Computed values

crystal  system  theory  rise of the P (at 12.78 fs) [Å]  rise of the P (at 24.53 fs) [Å]  rise of the P (at 37.75 fs) [Å]  rise of the P (at 50.39 fs) [Å]  rise of the P (at 67.21 fs) [Å]  rise of the P (at 92.42 fs) [Å]
clean (110) surface of InP  recoil ejection of P from the surface, P recoil of 6.967 eV, one trajectory, polar 50° from the outward normal, azimuth random among open directions, P 0.01 Å below the topmost atom with 3 bonds to surface In atoms, 1.47 nm² cell, 0 K  r2SCAN molecular dynamics  0.53  1.03  1.58  2.02  2.50  3.02